Formula  Case  Theory  Remark  Result
Al(110) surface carrying 17.8 adsorbed chlorine atoms per nm², with no termination before adsorption  0.90 nm² cell  r2SCAN+rVV10  a rebuilt layer, which a real surface needn't reach; from a provisional projection  initial-state average ICOHP of the back bonds to Al left unbroken, for surface Al that gains 1 added Cl neighbours -1.90 eV; average back-bond ICOHP to Al after surface modification (unbroken bonds, surface Al with 1 added Cl) -2.06 eV
α-Al2O3(0001) (initially bare) at a coverage of 10.2 HBr/nm²  1.37 nm² cell  r2SCAN+rVV10  a rebuilt layer, which a real surface needn't reach; from a provisional projection  pre-modification ⟨ICOHP(O–Al)⟩ over unbroken backbonds of outward-displaced surface O coordinated by 2 added H -6.94 eV; avg. intact O-Al back-bond ICOHP (after modification, lifted surface O bonded to 2 added H) -5.28 eV